First-principles data

Within transition-state theory on HSE06-D3(BJ)//r2SCAN+rVV10 with a CCSD(T) cluster correction, the etch step (*O)3SiCl + HF(g) + H2O(g) → (*O)2SiClF + *OH + H2O(g) (HF breaking the Si-O back bond, with H2O as the proton's relay) on α-cristobalite SiO2(101) with 4.9 single silanols per nm² (1.63 nm² cell) (remark: r2SCAN+rVV10 missed its lab check on barriers; a higher saddle may lie on the way; a lower path may exist) is found to have a common logarithm of the rate coefficient in s⁻¹ for crossing the barrier from the adsorbed state at 25 °C of -17.8, a common logarithm of the rate coefficient in s⁻¹ for crossing the barrier from the adsorbed state at 250 °C of -5.1 and a common logarithm of the rate coefficient in s⁻¹ for crossing the barrier from the adsorbed state at 600 °C of 1.6.

Within transition-state theory on HSE06-D3(BJ)//r2SCAN+rVV10, the reaction PH2* → PH* + H* (decomposition of an adsorbed fragment; the group's H moves to a surface Ge atom that is three or more bonds from its site, and its P atom bonds to a surface Sn atom that is bonded to its site) at the two atoms of one dimer (Ge-PH2 and Sn-H) on clean Ge(001)-(2×1) apart from the reaction site (2.56 nm² cell) (remark: r2SCAN+rVV10 missed its lab check on barriers) is found to have a log10[k(300 °C)/s⁻¹] of -9.3, a log10[k(400 °C)/s⁻¹] of -6.0 and a log10[k(500 °C)/s⁻¹] of -3.6.

Within transition-state theory on HSE06-D3(BJ)//r2SCAN+rVV10, the reaction O-H* + ZnEt2 → O-ZnEt* + C2H6 (first ligand exchange) on OH-terminated anatase TiO2(001) with 4.7 terminal OH groups per nm² (1.28 nm² cell) (remark: r2SCAN+rVV10 missed its lab check on barriers) is found to have a log10 of the rate coefficient in s⁻¹ for crossing the barrier out of the adsorbed state at 100 °C of 8.9, a log10 of the rate coefficient in s⁻¹ for crossing the barrier out of the adsorbed state at 200 °C of 9.6, a log10 of the rate coefficient in s⁻¹ for crossing the barrier out of the adsorbed state at 300 °C of 10.1 and a log10 of the rate coefficient in s⁻¹ for crossing the barrier out of the adsorbed state at 400 °C of 10.4.

The etch step *RuOCl2 + *Cl → RuOCl3(g) (the Ru is an adatom, and takes Cl from the terrace) on Ru(0001) whose terrace holds 6.0 Cl atoms per nm² (1.01 nm² cell) was studied in transition-state theory on RPBE//r2SCAN+rVV10 (remark: not checked against measurements; a structure isn't fully relaxed; its electronic state is in doubt; the products lie above the transition state), where its lg(k/s⁻¹) for passage over the barrier at 25 °C equals 10.0, its lg(k/s⁻¹) for passage over the barrier at 250 °C equals 11.2 and its lg(k/s⁻¹) for passage over the barrier at 600 °C equals 11.8.